DFT results

bare W(110), reaction MoO2Cl2 → MoO2Cl* + Cl* at a full inhibitor layer of (dimethylamino)trimethylsilane (bound by SiMe3(NMe2) → SiC5H14N* + ½ H2; 2.0 per nm²), 1.48 nm² cell, gas at 10 Pa; transition-state theory on optB88-vdW//r²SCAN+rVV10 (remark: not checked against measurements; with estimated vibrations); log10(r_net / s⁻¹) per site at 250 °C, competing reactions neglected: 4.2; log10(r_net / s⁻¹) per site at 400 °C, competing reactions neglected: 4.2; log10(r_net / s⁻¹) per site at 550 °C, competing reactions neglected: 4.1
clean (100)-oriented TiN surface, reaction RuO4 → RuO3* + O* at a full inhibitor layer of CF3COOH (bound by CF3COOH → C2O2F3* + ½ H2; 5.6 per nm²), less one molecule per cell,, 1.78 nm² cell, gas at 10 Pa; transition-state theory on rev-vdW-DF2//r²SCAN+rVV10 (remark: not checked against measurements; the product can fall back, so it assumes a further step that takes 1 s; with estimated vibrations); log10(r_net / s⁻¹) per site at 150 °C, competing reactions neglected: -8.8; log10(r_net / s⁻¹) per site at 250 °C, competing reactions neglected: -7.0; log10(r_net / s⁻¹) per site at 350 °C, competing reactions neglected: -5.7